{"compound": "monoclinic palladium nitrate (Pd(NO₃)₂)", "space_group": "No. 14", "system": "F_O, site 4e at 0.03 0.19 0.21", "method": "hybrid DFT (HSE06)", "transition level above valence band (0/-1) [eV]": 1.94, "transition level below conduction band (0/-1) [eV]": 1.60}
{"compound": "C3H4KN7O", "space_group": "P21", "system": "(100) surface, ending in half a plane of N over N, K, half a plane of N and N, from the bulk band edges", "method": "r²SCAN+rVV10", "electron affinity [eV]": 1.68}
{"compound": "cubic VTi₃N₄", "space_group": "No. 221", "system": "isolated Co solute atom", "method": "DFT (r2SCAN)", "remark": "it replaces V", "heat of solution at saturation [eV]": 0.70, "change of volume [Å³ per solute atom]": -0.6, "solute moment [μB]": 2.0}
{"compound": "Ho2CoIn8", "space_group": "P4/mmm", "system": "(001) surface, ending in HoIn over 2 In", "method": "DFT (r2SCAN)", "work function [eV]": 3.49}
{"compound": "tetragonal strontium stannate", "space_group": "No. 140", "system": "Cl_O, site 4a at 0 0 0.25, in the growth that favours it most", "method": "r²SCAN with HSE06 band edges", "formation energy with Fermi level at valence band top (charge +1) [eV]": -0.23, "formation energy with Fermi level at valence band top (charge 0) [eV]": 3.23}
{"compound": "zinc-blende ZnS", "system": "diffusion of interstitial B, -1 charge state", "method": "RPA+ on r²SCAN's orbitals", "remark": "this method missed its lab check", "migration barrier (in all three dimensions) [eV]": 0.68}
{"compound": "orthorhombic silicon diphosphide", "space_group": "No. 55", "system": "Vac_P, site 4g at 0.17 0.3 0", "method": "DD-RSH-CAM", "remark": "further charges may be stable", "transition level above valence band (+1/0) [eV]": 0.57, "transition level below conduction band (+1/0) [eV]": 1.38, "transition level above valence band (0/-1) [eV]": 1.15, "transition level below conduction band (0/-1) [eV]": 0.79}
{"compound": "orthorhombic Zn₃HgSe₄", "space_group": "No. 31", "system": "Al_Zn, site 2a at 0 0.83 0.49, in the growth that favours it most", "method": "r²SCAN+rVV10 with HSE06 band edges", "formation energy with Fermi level in mid gap [eV]": -0.02}
{"compound": "tetragonal ThPSe", "space_group": "No. 129", "system": "(1 0 2) surface plane, ThP-terminated, with 2 Se beneath", "method": "DFT (r2SCAN)", "surface energy [J/m2]": 0.85}
{"compound": "orthorhombic AuCa₂", "space_group": "No. 62", "system": "(1 0 1) surface plane, CaAu-terminated, with Ca beneath", "method": "DFT (r2SCAN)", "outer atoms move out from slab middle (Ca) [Å]": 0.00, "outer atoms move out from slab middle (Au) [Å]": -0.32}
{"compound": "tetragonal MgCu₂O₄", "space_group": "No. 88", "system": "Al_Mg, in equilibrium with the phases into which the crystal would decompose", "method": "r²SCAN with HSE06 band edges", "formation energy with Fermi level in mid gap [eV]": 0.85}
{"compound": "BaAgScSe3", "space_group": "P21/m", "system": "Zr on Sc's site", "method": "r²SCAN+rVV10 with HSE06 band edges", "transition level above valence band (+1/0) [eV]": 1.22, "transition level below conduction band (+1/0) [eV]": 0.20}
{"compound": "tetragonal VTiBa₂O₆", "space_group": "No. 139", "system": "(1 1 0) surface plane, Ba₂O₂-terminated, with TiVO₄ beneath, from the bulk band edges", "method": "hybrid DFT (HSE06)", "ionization energy [eV]": 3.07}
{"compound": "orthorhombic Al₂PtY", "space_group": "No. 63", "system": "(1 0 0) surface plane, Al2PtY-terminated, with Al2PtY beneath", "method": "DFT (r2SCAN)", "outer atoms move out from slab middle (Al) [Å]": 0.00, "outer atoms move out from slab middle (Pt) [Å]": -0.09, "outer atoms move out from slab middle (Y) [Å]": -0.04}
{"compound": "zinc-blende cadmium sulfide", "space_group": "No. 216", "system": "diffusion of interstitial Cd, ion charge: 2, path: the easiest", "method": "HSE06 on a learned potential's paths", "migration barrier [eV]": 0.67}
{"compound": "sinoite (disilicon dinitride oxide)", "system": "P_Si-B_Si associate", "method": "hybrid DFT (HSE06)", "transition level above valence band (+1/0) [eV]": 0.25, "transition level below conduction band (+1/0) [eV]": 6.35, "transition level above valence band (0/-2) [eV]": 5.28, "transition level below conduction band (0/-2) [eV]": 1.32}